Simulation summary

[DFT (PBEsol)] otherwise H-covered Si(110), band of the Si-H stretch of SiH2 bonded to two Si (2 modes per cell) at the reacting site after the step Si2H6(g) → Si2H5* + H* (at two bonded surface atoms (bare Si and bare Si)), 1.3 nm² cell (remark: not checked against measurements; the product may have lower forms; rough, from few k-points): per-cell infrared absorption intensity summed over x and y in the surface plane = 140 km/mol
[rev-vdW-DF2] amorphous SiO₂ with 4.1 OH/nm², band of the Si-O stretch of O bonded to Hf and Si (one mode per cell) at the reacting site after the step O-H* + Hf(NEtMe)4 → O-Hf(NEtMe)3* + HNEtMe, A_cell = 1.5 nm² (remark: not checked against measurements; one small patch, and a learned potential made the glass; the product may have lower forms): I_IR per cell (E ⊥ surface) = 230 km/mol